Simulation summary

| Crystal | Symmetry | Case | Theory | Remark | Highest zone-center phonon frequency [cm-1] |
|---|---|---|---|---|---|
| ZrSc2N3 | Immm | -1.5% uniaxial strain parallel to [010] | r²SCAN | without LO-TO splitting | 550 |